First-principles data

Formula & Space group & Case & Functional & Remark & Result \\
\hline
MgZn2O3(10-10) surface & P-3m1 & 10.4 Å thin film & r2SCAN+D3(BJ) & - & specific surface energy 2.96 J/m2 \\
cesium calcium iodide (CsCaI3) & R-3c & - & PBEsol & without LO-TO splitting & top zone-centre optical mode 187 1/cm \\
Sr5Ga2Bi & Fmmm & Zn substituting for Ga, 1 in 8 & r2SCAN & doubtful: it includes the strain energy of another functional's geometry & energy of substitution 0.65 eV \\
BaLaTi2O6 & P4/mmm & - & PBEsol+DMFT & - & largest long-lived d-shell local moment in the paramagnetic state 0.194 μB; maximum short-time (τ = 0) d-shell moment 1.258 μB \\